{"formula": "orthorhombic AgCuSr4N2", "sg": "Amm2, orthorhombic", "xc": "r2SCAN", "reflectance (450 nm) [%]": 40, "reflectance (550 nm) [%]": 45, "reflectance (633 nm) [%]": 47, "reflectance (650 nm) [%]": 47}
{"formula": "monoclinic C19H17BrO2", "sg": "P21, monoclinic", "xc": "r2SCAN+rVV10 shifted to the HSE06 gap", "refractive index at 589 nm (at 13° from a)": 1.79, "refractive index at 589 nm (at 19° from c)": 1.86, "refractive index at 589 nm (along b)": 1.89}
{"formula": "monoclinic TlRb3Cs2Cl6", "sg": "C2/m, monoclinic", "xc": "r2SCAN+rVV10 shifted to the HSE06 gap", "onset of direct absorption at 1 per μm [eV]": 5.28, "calculated onset above band gap [eV]": 0.06, "onset of direct absorption at 10 per μm [eV]": 5.65, "direct absorption at 589 nm [per μm]": 0.00, "efficiency of an ideal solar cell 0.5 μm thick by direct absorption [%]": 0.0}
{"formula": "tetragonal In4Mg4Ca5", "sg": "I4/m, tetragonal", "xc": "r2SCAN", "nearest neighbours (Mg–In) [Å]": 2.95, "nearest neighbours (Ca–In) [Å]": 3.29}